formula, space group, theory, net magnetization [μB per atom]
cobalt monofluoride (CoF), P1, r2SCAN+U, 0.00
Os2HfAl, Fm-3m, DFT-r2SCAN, 0.00
Co2IrPt2, P41212, DFT-r2SCAN, 1.14
Ir2SnB2, Fddd, DFT-PBE, 0.00